1. C20H10N2 (P-1, #2), P = 3 GPa: r2SCAN+D3(BJ) direction-averaged hole mass m_h (harmonic mean) 2.273 m0